Simulation summary

Compound  Symmetry  Theory  E(α = 1 μm⁻¹) [eV]
monoclinic AlGa2Mg6LiTe9  P2/c  r2SCAN+rVV10 with independent particles and HSE06's gap, where absorption reaches 1 per μm  1.27